| crystal | space group | system | method | remark | surface energy [J/m^2] |
|---|---|---|---|---|---|
| AgInHfS3 | Cmcm, no. 63 | (010) surface, slab thickness = 7.5 Å | r2SCAN | doubtful: it includes the strain energy of another functional's geometry | 0.35 |
| Fe2Pd8Al | C2/m, no. 12 | (100) surface, slab thickness = 6.6 Å | r2SCAN | - | 1.86 |
| Ba2PtSi | R3m | (11-20) surface, 6.5 Å film | PBEsol | - | 0.61 |
| Hf2PtSi2 | P4/mbm, no. 127 | (100) surface, slab thickness = 6.3 Å | PBEsol | - | 2.11 |
| Nb6VPd | I4/mmm | (100) surface, 4.6 Å film | MACE-MPA-0 (machine-learned potential) | - | 1.91 |
| MoSi2-type Au2Al | I4/mmm, no. 139 | (100) surface, slab thickness = 10.0 Å | HISS | doubtful: it includes the strain energy of another functional's geometry | 1.34 |
| PtAu | P63/mmc, no. 194 | (10-10) surface, slab thickness = 9.7 Å | HISS | doubtful: it includes the strain energy of another functional's geometry | 1.19 |
| V2W | P-3m1, no. 164 | (10-10) surface, slab thickness = 3.7 Å | HSEsol | doubtful: it includes the strain energy of another functional's geometry | 3.13 |
| CaPdAuAg | I-4m2, no. 119 | (100) surface, slab thickness = 4.2 Å | r2SCAN | - | 0.89 |
| stannite Cu2HgGeS4 | I-42m | (100) surface, 5.5 Å film | PET-OMat-S (machine-learned potential) | - | 0.50 |
| Ba2Ca2SbBiS | I4mm, no. 107 | (100) surface, slab thickness = 5.2 Å | SevenNet-0 (machine-learned potential) | - | 0.34 |
| USb | Pm-3m, no. 221 | (110) surface, slab thickness = 15.6 Å | rVV10 | - | 0.95 |
| ScAgSn | P63mc, no. 186 | (10-10) surface, slab thickness = 15.8 Å | HSE06 | doubtful: it includes the strain energy of another functional's geometry | 1.32 |
| Sn2Si3C2Ge3 | I-4m2 | (100) surface, 7.5 Å film | vdW-DF3-opt1 | doubtful: it includes the strain energy of another functional's geometry | 1.06 |
| TiAl2 | Pmmn | (010) surface, 7.5 Å film | LDA | doubtful: it includes the strain energy of another functional's geometry | 1.73 |
| ZrNb3N4 | P-6m2, no. 187 | (11-20) surface, slab thickness = 7.5 Å | HSE06 | doubtful: it includes the strain energy of another functional's geometry | 2.73 |
| ScIn2N3 | P-3m1, no. 164 | (10-10) surface, slab thickness = 8.5 Å | PBEsol | - | 2.60 |
| CuBO2 | I-42d, no. 122 | (110) surface, slab thickness = 6.1 Å | HISS | doubtful: it includes the strain energy of another functional's geometry | 0.48 |
| TiCo | Pnma | (010) surface, 10.2 Å film | r2SCAN | - | 2.48 |
| Sc6As5Se | C2/m | (010) surface, 17.2 Å film | r²SCAN+rVV10+SOC | doubtful: it includes the strain energy of another functional's geometry | 1.75 |
| TiPt5 | Cmmm, no. 65 | (100) surface, slab thickness = 3.9 Å | MEAM (force field) | - | 2.62 |
| CoCu2 | P-6m2 | (11-20) surface, 4.9 Å film | HSEsol | doubtful: it includes the strain energy of another functional's geometry | 1.87 |
| CrAl4 | I4/m, no. 87 | (001) surface, slab thickness = 10.3 Å | r2SCAN | doubtful | 1.38 |
| Ti5TaCo4 | P4/mmm, no. 123 | (110) surface, slab thickness = 4.2 Å | r2SCAN | doubtful | 2.19 |
| La3AlO | Cmcm, no. 63 | (100) surface, slab thickness = 3.8 Å | HSE06 | doubtful: it includes the strain energy of another functional's geometry | 0.71 |
| Sc3RhAl3Sn2 | P-62m, no. 189 | (10-10) surface, slab thickness = 18.0 Å | HISS | doubtful: it includes the strain energy of another functional's geometry | 1.13 |
| MoCr8 | I4/mmm | (101) surface, 10.8 Å film | PET-OMat-S (machine-learned potential) | - | 3.27 |
| TlSe-type InGaTe2 | I4/mcm, no. 140 | (100) surface, slab thickness = 4.1 Å | HISS | doubtful: it includes the strain energy of another functional's geometry | 0.22 |
| Pt3Cu | P4/mmm | (110) surface, 7.7 Å film | PET-OMAD-S (machine-learned potential) | - | 2.09 |
| Hf2AlN MAX phase | P63/mmc | (10-10) surface, 13.7 Å film | PET-OMat-S (machine-learned potential) | - | 2.16 |
| Sc2AsSb | R-3m | (11-20) surface, 3.9 Å film | r2SCAN | - | 1.01 |
| Mg2ScPd2 | P-3m1, no. 164 | (0001) surface, slab thickness = 11.0 Å | r2SCAN | - | 0.82 |